half-Heusler YNiBi [F-43m], neutral Bi-on-Y antisite, 24-atom cell, from the pure elements
functional: DFT (PBEsol)
defect formation enthalpy ΔH$_{f}$: 2.90 eV